## a-InGaZnO4 (cooling rate 270 K/ps), In atom (bonded to 5 O; 2.18 Å from the defect) at an O vacancy (charge +2; the missing O was bonded to 2 In and 2 Zn; nearest metals In at 2.2 Å, In at 2.4 Å, Zn at 2.7 Å, Zn at 2.9 Å and Zn at 3.1 Å)
LAK on r2SCAN geometries results
remark: such values missed their lab check, which had only other elements; a learned potential made the glass
¹¹⁵In nuclear quadrupole coupling constant (C_Q): 159 MHz

## non-crystalline In–Ga–Zn oxide with [In]:[Ga]:[Zn] = 3:1:1, In atom (bonded to 5 O; to 6 O without the defect; 2.42 Å from the defect) at an O vacancy (charge 0; the missing O was bonded to 2 In and 2 Zn; nearest metals In at 1.8 Å, Zn at 2.0 Å, Zn at 2.1 Å, In at 2.4 Å and Zn at 3.2 Å)
HSE06 on r2SCAN geometries results
remark: such values missed their lab check, which had only other elements; a learned potential made the glass
¹¹⁵In nuclear quadrupole coupling constant (C_Q): 310 MHz

## amorphous In2O3, In atom (bonded to 5 O; to 6 O without the defect; 3.18 Å from the defect) at an O vacancy holding two H (charge 0; as two H on metals; the missing O was bonded to 4 In; nearest metals In at 2.1 Å, In at 2.4 Å, In at 2.7 Å, In at 2.8 Å and In at 3.5 Å)
LAK on r2SCAN geometries results
remark: such values missed their lab check, which had only other elements; a learned potential made the glass; includes a lasting rearrangement of the glass
¹¹⁵In nuclear quadrupole coupling constant (C_Q): 177 MHz

## amorphous In-Ga-O with In:Ga = 3:1, In atom (bonded to 6 O; 3.88 Å from the defect) at an O vacancy (charge 0; the missing O was bonded to 2 In and 1 Ga; nearest metals Ga at 1.6 Å, In at 2.0 Å, In at 2.2 Å, Ga at 3.0 Å and In at 3.5 Å)
r²SCAN results
remark: such values missed their lab check, which had only other elements; a learned potential made the glass
¹¹⁵In nuclear quadrupole coupling constant (C_Q): -102 MHz
EFG asymmetry parameter η: 0.50